Calculations on the recoil ejection of H2O from the surface of fluorinated monoclinic HfO2(001), with 7.6 bridging F per nm², then modified (added HF: 5.7 per nm²) (outward momentum normal to the surface imparted to the entire H2O moiety, attached via 1 O–Hf bond with its O lying 0.31 Å beneath the topmost atom, 1.06 nm² simulation cell, 0 K) with r2SCAN+rVV10 on r2SCAN geometries (remark: not checked against measurements) yield an energy to remove a neutral H2O fragment to infinity without any relaxation of 1.93 eV.